Computed values

Task: estimate the HSE result for C_B–Si_B in c-BN (charge +1, spin 1/2, about Cs symmetry, nucleus: B with 4 N at 1.55 to 1.61 Å, 2.58 Å from the atom with the most spin, mean of 2 alike) (remark: this charge is never the stable one; in a test radical the isotropic part was over 25% off the all-electron value).
Answer: isotropic ¹¹B hyperfine coupling a 4.27 MHz and axial ¹¹B hyperfine coupling b (A∥ = a + 2b) 1.22 MHz